compound & case & functional & effective CN of Cd & average length of bonds to Cd [Å] & effective CN of Hf & average length of bonds to Hf [Å] & effective CN of O & average length of bonds to O [Å] \\
\hline
monoclinic (P21/c) HfO2 with Cd on 9.38% of the cation sites and compensating vacancies on 4.69% of the O sites & stress-free, one quasi-random Hf29Cd3O61 cell & r2SCAN+rVV10 & 5.3 & 2.258 & 6.5 & 2.116 & 3.3 & 2.123 \\